Calculated properties

Formula & Symmetry & Case & experimental value & Theory & Remark & Result \\
\hline
Cd2MnPN4 & Fmm2 & - & - & HSE06 & - & magnetic moment 0.0 μB per atom \\
B19 TiPd & - & -3.6% axial strain in the [100] direction & - & MN15-L & - & electronic density of states near the Fermi level (within about 0.2 eV) 1.093 states/eV per atom; ⟨v$_F$⟩ 3.132 10⁵ m/s \\
NiCuAl4 & P3m1 & - & - & EAM (force field) & doubtful: it relaxed to a cell whose proportions differ from the given one's by over 8% & bulk modulus B 86 GPa \\
CrFe$_5$Ga$_2$ & I4/mmm, No. 139 & - & - & PBEsol & - & magnetic moment 0.6 μB per atom \\
modified spinel Mg$_2$SiO$_4$ & - & - & - & r2SCAN & doubtful & hole conductivity effective mass (directional harmonic mean) 2.357 m0 \\
Au$_2$GeSe$_3$ & Cmc2$_1$, No. 36 & - & - & PBEsol & - & electron effective mass m* 0.27 m0 \\
3R-Lu$_2$CCl$_2$ & - & - & - & r²SCAN+D4 & - & electron effective mass m* 0.51 m0 \\
cyclohexasulfur (S) & - & at a pressure of 0.5 GPa & S (orthorhombic, Fddd) at ambient pressure: band gap = 2.6 eV & DD-r²SCANH & - & calculated band-gap energy 3.8 eV \\